Computed values

formula	symmetry	method	shear modulus [GPa]	Young's modulus [GPa]
In2Ti5N3	No. 166	r²SCAN	108	266
sodium ferrite	No. 122	r2SCAN+U	26	70